1. Ta2W4Mo (R-3m), Nb substituting for W (next to 3 Mo, 4 Ta and 7 W), 1 in 16: r2SCAN+rVV10 N(E) within ~0.4 eV of E$_F$ 0.424 states/eV per atom
2. Ta₂WVS₈ (P-6m2), bromine substitutional on sulfur (site 4 of 4), 1 out of 24: r2SCAN+D3(BJ) N(E) within ~0.4 eV of E$_F$ 0.418 states/eV per atom, spin polarisation in the vicinity of the Fermi level -10.60 %, largest atomic spin magnetic moment 1.014 μB
3. Cu$_{14}$AlSn (Amm2): vdW-DF2 N(E) within ~0.4 eV of E$_F$ 0.292 states/eV per atom
4. MnPdP (P4/nmm): DFT-LDA N(E) within ~0.4 eV of E$_F$ 0.558 states/eV per atom, spin polarisation in the vicinity of the Fermi level -35.99 %, largest atomic spin magnetic moment 1.838 μB
5. Ti$_2$MnSe$_6$ (C2/m), In$_\text{Ti}$, 1/6 substitution: DFT-LDA N(E) within ~0.4 eV of E$_F$ 0.372 states/eV per atom, spin polarisation in the vicinity of the Fermi level 10.99 %, total spin magnetic moment of the cell 8.797 μB, largest atomic spin magnetic moment 3.291 μB
6. B2 ruthenium aluminide (Pm$\bar{3}$m), Gd$_\text{Ru}$, 12.5% Gd-doped: HSE N(E) within ~0.4 eV of E$_F$ 0.299 states/eV per atom, spin polarisation in the vicinity of the Fermi level 2.57 %, total spin magnetic moment of the cell 7.349 μB, largest atomic spin magnetic moment 7.178 μB
7. SnGeTe3 (P-31m): rev-vdW-DF2 N(E) within ~0.4 eV of E$_F$ 0.364 states/eV per atom
8. RuNiGaAl (Pmmm), Sn substituting for Al, 12.5% Sn: WC N(E) within ~0.4 eV of E$_F$ 0.378 states/eV per atom
9. Co3CuAl4 (P4/mmm), neutral Co vacancy (site 2 of 2), 32-atom cell: DFT-LDA N(E) within ~0.4 eV of E$_F$ 0.435 states/eV per atom
10. Sr$_2$Pd$_3$CuZn$_4$ (P$\bar{4}$m2), Au$_\text{Zn}$ (site 3 of 3), 25% Au-doped: LDA (VWN) N(E) within ~0.4 eV of E$_F$ 0.349 states/eV per atom
11. Ge5Si2C (Pm): DFT-LDA N(E) within ~0.4 eV of E$_F$ 0.105 states/eV per atom
12. Y$_{12}$In$_3$Al (P4/mmm), neutral In$_\text{Y}$ (site 5 of 5), 32-atom supercell: HSE N(E) within ~0.4 eV of E$_F$ 0.954 states/eV per atom